Crystal & Symmetry & Theory & Mean formation energy of a set of vacancies [eV] \\
\hline
Zr4MoGe3 & I4/mcm & r2SCAN meta-GGA & 2.06 \\
HfScSi$_2$ & Amm2, No. 38 & r2SCAN meta-GGA & 2.23 \\
Sc3V2Si3 & P63/mcm & r2SCAN meta-GGA & 2.50 \\
Re$_4$MoTa$_2$Hf & I4/mmm, No. 139 & r2SCAN meta-GGA & 2.59 \\
AlFe$_{14}$Si & P4/mmm, No. 123 & r2SCAN meta-GGA & 1.42 \\
Co$_2$HfSi$_2$ & I4/mmm, No. 139 & r2SCAN meta-GGA & 2.02 \\
CoFe$_5$ZrHfSc & P$\bar{3}$m1, No. 164 & r2SCAN meta-GGA & 2.73 \\
BaThZn2Si2 & P-3m1 & r2SCAN meta-GGA & 1.87 \\